compound, case, functional, remark, minimum Cl(molecule)–Mo(surface) distance [Å], closest Mo···Mo contact between the adsorbed molecule and the surface [Å], height of the precursor Mo atom above the topmost heavy atom of the undisturbed layer [Å], net Bader charge on the adsorbed molecule [e]
pristine Mo(110), "MoCl5 adsorbed on a full inhibitor layer of trimethylamine (bound by NMe3 → C3H8N* + ½ H2; 3.3 per nm²), surface cell area 1.54 nm²", r2SCAN+rVV10, "the inhibitors move aside, over an unknown barrier", 2.48, 2.65, -1.2, -2.30